DFT results

PBEsol run on InFe4Ti (F-43m), +2.4% biaxial strain in the (111) plane (remark: doubtful) finished: cell length a = 6.814 Å, density ρ = 8.112 g/cm3, average nearest-neighbor distance ⟨dNN⟩ = 2.506 Å, minimum first-shell coordination distance d_min of In = 2.781 Å, longest In bond length in the first coordination shell = 2.969 Å, lattice strain Δd/d0 of the (111) planes = -1.655 %
r2SCAN run on Ag2CdS2 (P21/c) finished: V/N = 20.6 Å³ per atom